Simulation summary

AlN, B_Al–V_N center, charge +2, spin 1/2, about Cs symmetry, nucleus: N with 4 Al at 1.85 to 1.92 Å, 1.85 Å from the atom with the most spin, mean of 2 alike by HSE => principal ¹⁴N hyperfine value (smallest in size) 4.60 MHz, principal ¹⁴N hyperfine value (middle in size) 4.66 MHz, principal ¹⁴N hyperfine value (largest in size) 9.21 MHz, core-polarization part of the isotropic ¹⁴N hyperfine coupling -1.32 MHz